Simulation summary

- amorphous InGaZnO₄ generated with a cooling rate of 270 K/ps, Ga atom (with a share of the trapped electrons; neighbours O at 1.81, 1.84, 1.84 and 1.93 Å; nearest metal In at 3.00 Å; 2.29 Å from the defect) at an O vacancy (charge 0; the missing O was bonded to 1 In, 1 Ga and 2 Zn; nearest metals In at 1.6 Å, Zn at 1.8 Å, Ga at 2.3 Å, Zn at 2.8 Å and Ga at 3.4 Å): r²SCAN (remark: a learned potential made the glass) sphere-projected s population difference for the same atom (defective minus defect-free) 0.05